Within r2SCAN shifted to the HSE06 gap, LiPt(SO4)2 (C2/m) is found to have a calculated onset above band gap of 0.28 eV, an onset of direct absorption at 10 per μm of 2.90 eV, a direct absorption at 589 nm of 0.00 per μm and an efficiency of an ideal solar cell 0.5 μm thick by direct absorption of 5.9 %.
Within r²SCAN, Zr2PdAu (Pmc21) is found to have a mean Bader basin volume (Zr) of 14.9 Å³, a mean Bader basin volume (Pd) of 23.4 Å³ and a mean Bader basin volume (Au) of 25.7 Å³.
Hf4ZrMo (C2/m) was studied in r²SCAN, where its field gradient Vzz (Zr) equals -5.04 ×10²¹ V/m², its field gradient's asymmetry (Zr) equals 0.99, its quadrupole coupling size (Zr) equals 21.4 MHz, its highest NQR line (Zr) equals 5.69 MHz, its field gradient Vzz (Mo) equals 5.17 ×10²¹ V/m² and its field gradient's asymmetry (Mo) equals 0.69.
Within r²SCAN, CaZn7Al5 (Imm2) is found to have a states at the Fermi level per eV per atom of its element (Ca 3d) of 0.26, a states at the Fermi level per eV per atom of its element (Zn 3d) of 0.011 and a states at the Fermi level per eV per atom of its element (Al 3p) of 0.23.
Within r²SCAN, Ti2Pd3Au2 (C2/m) is found to have a volume of 15.8 Å³ per atom.
RePO5 (C2/c) was studied in r²SCAN, where its elastic constant (C11) equals 291 GPa, its elastic constant (C12) equals 72.9 GPa, its elastic constant (C13) equals 32.5 GPa, its elastic constant (C22) equals 92.7 GPa, its elastic constant (C23) equals 30.2 GPa and its elastic constant (C33) equals 114 GPa.
Y4CoSe2S (P2/m) was studied in r²SCAN, where its log moment slope with log volume equals 1.05 and its hydrostatic bulk modulus equals 73.5 GPa.
Na14Mn2O9 (P-3) was studied in r2SCAN+U shifted to the HSE06 gap, where its refractive index at 589 nm (across c) equals 1.84 and its refractive index at 589 nm (along c) equals 1.85.
Within r²SCAN, Y2NiGa2 (C2/m) (remark: metallic, and in good metals electrons carry most of the heat) is found to have a bulk over shear modulus of 2.14, a longitudinal sound speed of 4.73 km/s, a transverse sound speed of 2.54 km/s, a mean sound speed of 2.83 km/s, a Debye temperature of 309 K and a minimum lattice thermal conductivity of 0.73 W/(m K).
Within r2SCAN+rVV10, PtGeS4 (C2/m) is found to have an electron mass (along b) of 0.39 m_e, an electron mass (at 14° from c) of 0.65 m_e and an electron mass (at 14° from the normal to the bc plane) of 1.7 m_e.
YPtAl5 (P4/mmm) was studied in r²SCAN, where its volume equals 18.2 Å³ per atom.
Cu5PuBr12 (C2/m) was studied in r2SCAN+U+rVV10, where its states at the Fermi level per eV per atom of its element (Cu 3d) equals 0.24, its states at the Fermi level per eV per atom of its element (Pu 6d) equals 0.017, its states at the Fermi level per eV per atom of its element (Pu 5f) equals 2.06 and its states at the Fermi level per eV per atom of its element (Br 4p) equals 0.14.